Q: What does PBEsol+DMFT give for intermetallic PtNiAl2 (space group Fm-3m)?
A: The largest screened d-shell local moment in the paramagnetic phase is 0.052 μB, the largest unscreened (instantaneous) d-shell local moment is 0.924 μB and the quasiparticle mass renormalisation is 1.126.

Task: estimate the r²SCAN result for intermetallic Sr4CaCu (space group P4/mmm).
Answer: ρ 2.923 g/cc, avg. NN distance rNN 3.646 Å, unit-cell edge length a 3.967 Å, c-axis length 16.39 Å and mean Cu-site bond distance (CN = 8) 3.326 Å

Q: What does PET-MAD-S 1.6 (machine-learned potential) give for NaBrF6 (space group R-3m)?
A: The formation energy is -1.5 eV atom⁻¹.

Q: What does GGA-PBEsol give for intermetallic Zr8NiPtGa2 (space group P422)?
A: The calculated E_gap is 0.0 eV.